Computed values

When a free-standing (010) film of 8 cation layers cut from non-polar orthorhombic (Pbcn) Hf0.5Zr0.5O2 (indexed on a 4.9 × 5.7 × 5.2 Å cell, Hf and Zr in alternate planes, bare) is calculated with r2SCAN+rVV10 (remark: not checked against measurements), the ECN of cation layer 1 from the higher-vacuum-level face is 4.7, the ECN of cation layer 2 from the higher-vacuum-level face is 5.7, the ECN of cation layer 3 from the higher-vacuum-level face is 5.8, the ECN of cation layer 4 from the higher-vacuum-level face is 5.8, the ECN of cation layer 5 from the higher-vacuum-level face is 5.8 and the ECN of cation layer 6 from the higher-vacuum-level face is 5.8.